Simulation summary

When NbWTa2S3Te3Se2 [P3m1] (-1% biaxial strain in the (0001) plane) is calculated with rVV10, the density of states within about 0.4 eV of the Fermi level is 0.650 states/eV per atom, the energy relative to the unstrained cell is 2.644 meV/atom and the mean in-plane stress, positive in tension is -1.764 GPa. When TaB₂ (tantalum boride) [P6₃/mmc] (constrained to the WB₂ lattice) is calculated with PW91, the density of states within about 0.4 eV of the Fermi level is 0.107 states/eV per atom.